First-principles data

PBEsol run on CsAuTe (cesium gold telluride) (No. 51), biaxially strained by -3.6% in the (001) plane, cell otherwise fixed (remark: doubtful) finished: mean high-frequency relative permittivity = 8.103, direction-averaged n(0) = 2.846
MACE-MPA-0 (machine-learned potential) run on YMn3Nb3Ge6 (yttrium manganese niobium germanide) (No. 183), biaxially strained by +1.6% in the (0001) plane, cell otherwise fixed finished: strain energy = 7.820 meV atom⁻¹, average of the two in-plane principal stresses (tension taken as positive) = 4.393 GPa
PBEsol run on Pb3Sn2ZnS6 (lead tin zinc sulfide) (No. 99) finished: formation energy = -0.47 eV per atom
PBE run on HfZrTiSiO8 (No. 119), +2% biaxial strain parallel to (110) finished: calculated bandgap energy = 3.51 eV
MACE-MPA-0 (machine-learned potential) run on NiCoO2 (nickel cobalt oxide) (No. 166), +1.5% biaxial strain parallel to (0001) finished: strain energy = 3.004 meV atom⁻¹, average of the two in-plane principal stresses (tension taken as positive) = 2.814 GPa
rev-vdW-DF2 run on Ge2As2Te5 (No. 164) finished: volume per atom = 27.6 Å3/atom
PBEsol run on ordered YIn0.5Ga0.5O3 (No. 187), +3% biaxial strain parallel to (0001) finished: harmonic average of the effective mass of holes over crystal directions = 1.045 m_0, strain energy = 14.38 meV atom⁻¹, average of the two in-plane principal stresses (tension taken as positive) = 5.611 GPa
r2SCAN run on ordered AlP0.25Sb0.75 (No. 25) finished: compression modulus = 62 GPa